With r2SCAN, we obtain for BaPtGaSnGe in Amm2 (2 + 2 superlattice) an average distance from Ge to its 4 nearest neighbors of 2.679 Å.